First-principles data

At the HSE level, NaCdP (No. 62) shows a magnetic moment of 0.0 μB/atom.

At the r²SCAN level, Sr3Tb2Si3O12 (Pnma) shows a volume of 14 Å³/atom.